DFT results

methylated amorphous SiO2 (a model of SiOCH), with 2.8 Si-CH3 and 1.4 OH per nm², bis(2,4-dimethylpentadienyl)ruthenium adsorbed, 1.45 nm² cell by optB88-vdW//r²SCAN+rVV10 (remark: not checked against measurements; one patch of a glass that a learned potential made; the slab may have a lower form) -> molecular adsorption energy (negative if bound) -1.15 eV